Computed values

At the DFT (PBE) level, neutral V_Cu in Cu2InAlO4 (space group R-3m, #166) (simulation box of 32 atoms) shows an average nearest-neighbor outward relaxation at the defect site of 0.065 Å and a largest displacement of a host atom of 0.084 Å. At the rVV10 level, neutral Mo_W (site 2 of 2) in ordered W0.75Mo0.25S2 (space group P-6m2, #187) (48-atom host supercell, chemical potentials taken from the elemental phases) shows an E_form of -0.23 eV. At the DFT (r2SCAN) level, Li4Mg3Cd (space group R-3m) shows a lattice parameter along the a axis of 4.759 Å and a length of lattice vector c of 23.34 Å. At the DFT (r2SCAN) level, a MgHf2O5(001) slab (space group Cmcm, #63) (5.2 Å thick) shows a CBM depth below vacuum of 1.86 eV. At the SCAN level, an isolated sheet of beta-gallium selenide (1L nanosheet) shows a valence band maximum below the vacuum level of 6.10 eV. Measurements on GaSe (phase not stated) find an ionisation energy of 5.4 eV. At the DFT (PBE) level, Sn_Zr in HfZrCN (space group R3m, #160) (1 in every 7 substituted) shows a D(E) averaged from about 0.4 eV below to about 0.4 eV above E_F of 0.260 states/eV per atom. At the DFT (PBEsol) level, Co_Pt (4-fold site) in LiPt2S3 (space group R-3m, #166) (dopant: Co, 25%) shows a lattice parameter along the a axis of 6.899 Å, a length of lattice vector c of 15.85 Å, an average distance from the dopant site to its 4 nearest neighbors of 2.199 Å and a change in cell volume per atom of -2.369 %. According to DFT (PBEsol), Li_Au in LaAu (space group Cmcm, #63) (-0.5% (001) epitaxial strain, dopant fraction 1/12) has a D(E) averaged from about 0.4 eV below to about 0.4 eV above E_F of 0.889 states/eV per atom. According to PET-OMat-S+D3(BJ) (machine-learned potential), a neutral Hf vacancy (site 1 of 3) in Hf3ZrSe8 (space group P2/m) (24-atom cell, from the pure elements) has an E_form of 7.12 eV. At the DFT (PBE) level, Bi substituting for Mo (site 1 of 3) in WMo3S2Se6 (space group Cm) (1 in 6) (remark: doubtful: it includes the strain energy of another functional's geometry) shows an energy of substitution of 5.24 eV. At the DFT (PBEsol) level, a Ge2N2O(010) slab (space group Cmc2_1, #36) (5.8 Å thick) shows a valence band maximum below the vacuum level of 6.44 eV. According to DFT (PBE), the (0001) surface of TaGe2 (space group P6222) (6.8 Å film) has a D(E) averaged from about 0.2 eV below to about 0.2 eV above E_F of 0.950 states/eV per atom. At the PBE+D3(BJ) level, neutral Se_i in Hf3Se5Te (space group P3m1, #156) (simulation box of 36 atoms) shows a largest displacement of a host atom of 2.309 Å. According to DFT (PBEsol), Ni3Fe (space group I4/mmm, #139) has a total magnetic moment per atom of 1.17 μ_B/atom. Measurements on Ni3Fe (Cu3Au type, Pm-3m) find a saturation moment per atom of 1.2 μB (0 K, ordered state). At the DFT (PBEsol) level, an isolated sheet of Sn2SeSTe2 (remark: doubtful: it includes the strain energy of another functional's geometry) shows a mixing energy relative to isostructural SnSeTe and SnSTe sheets of 1.531 meV atom⁻¹. According to DFT (PBEsol), a VReSi4(100) slab (space group C2/m, #12) (11.5 Å thick) has a ⟨d_NN⟩ of 2.509 Å, a z_max − z_min of the slab's atomic positions of 10.16 Å and a shortest interatomic distance of 2.489 Å. At the optB88-vdW level, ordered Ga0.8Al0.2As (space group R3m, #160) (remark: doubtful: the gap is so narrow that the bands may be inverted) shows an effective mass of electrons of 0.02 m0. At the DFT (r2SCAN) level, HfSnS3O (space group Cm, #8) shows a mean atomic volume of 20.9 Å^3/atom. At the DFT-LDA level, a FeB-type titanium monosilicide(100) slab (13.1 Å thick) (remark: doubtful: it includes the strain energy of another functional's geometry) shows a specific surface energy of 2.63 J m-2. At the DFT (PBEsol) level, the (010) surface plane of löllingite (iron diarsenide) (12.0 Å thick) (remark: doubtful: it includes the strain energy of another functional's geometry) shows a specific surface energy of 1.64 J m-2. According to DFT (r2SCAN), Bi_Se in ordered CdSe0.5Te0.5 (space group R3m, #160) (1 in every 7 substituted) has a net μ_spin per cell of 1 μB and a maximum local spin moment of 0.377 μB. At the hybrid DFT (HSE06) level, Y_Sr in cubic strontium fluoride (1 in every 8 substituted) (remark: doubtful: the moment doesn't fit the electron count, so bands are partly filled on this k-mesh) shows a calculated maximum gap around the Fermi energy of 8.154 eV, a calculated electronic gap between occupied and empty levels of 0.000 eV, a net μ_spin per cell of 0.750 μB and a maximum local spin moment of 0.019 μB. At the DFT (r2SCAN) level, Nb_Ti in Ta2TiMoC2 (space group P3m1, #156) (1 in every 4 substituted) shows a D(E) averaged from about 0.4 eV below to about 0.4 eV above E_F of 0.417 states/eV per atom. According to DFT (PBEsol), a tetragonal strontium carbide(110) slab (space group I4/mmm, #139) (5.8 Å thick) (remark: doubtful: it includes the strain energy of another functional's geometry) has a specific surface energy of 0.39 J m-2. According to PET-MAD-S 1.6 (machine-learned potential), the (010) surface of alpha-PbF2 (space group Pnma) (5.8 Å film) has a specific surface energy of 0.40 J m-2. At the DFT (PBEsol) level, IrPtCo2Ni4Si8 (space group Cm, #8) shows a mean atomic volume of 12.5 Å^3/atom. At the SCAN level, a potassium fluoride(001) slab (space group Fm-3m, #225) (5.3 Å thick) shows a CBM depth below vacuum of 0.41 eV. At the DFT (PBEsol) level, ordered Si0.125Ge0.875 (space group P-43m, #215) (remark: doubtful: the k-mesh, or the interpolation on it, may be too coarse) shows a highest zone-center phonon frequency of the computed cell of 381.2 1/cm. According to DFT (PBEsol), ScBi3O4S2 (space group Amm2, #38) has a ΔH_f of -1.51 eV/atom. According to MACE-MPA-0+D3(BJ) (machine-learned potential), neutral O_i in monoclinic hafnia (O-rich limit, 24-atom supercell) has an E_form of 1.64 eV. According to DFT-LDA, a hexagonal manganese telluride(10-10) slab (7.3 Å thick) (remark: not the ground state) has a total magnetic moment per atom of 2.03 μ_B/atom. At the rev-vdW-DF2 level, an isolated sheet of 2H-tungsten ditelluride (thickness of 4 layers) (remark: doubtful) shows a directionally averaged hole effective mass (harmonic mean) of 0.417 m0.